Calculated properties

RuCu (Amm2) was studied in SevenNet-l3i5 (machine-learned potential), where its bulk modulus B equals 205 GPa.